Computed values

Formula & Symmetry & Functional & Remark & E_form [eV atom⁻¹] \\
\hline
Si4GeSn3 & Amm2 & rev-vdW-DF2 & doubtful: it includes the strain energy of another functional's geometry & 0.14 \\
ZrCo4Cu & F-43m & r2SCAN & doubtful & -0.13 \\
GaBiS2 & P2/c & MS-B86bl & - & -0.33 \\
Co2Cu2Al & I4/mmm & PBEsol & - & -0.07 \\
ordered In0.2Al0.8P & R3m & r2SCAN+SOC & - & -0.65 \\
PtCd2 & Cmcm & r2SCAN & - & -0.28 \\
Hg2SnGeSb4 & I-4 & PBEsol & - & 0.07 \\
Sr3CaPb2Sn2O12 & P1 & PBEsol & - & -2.06 \\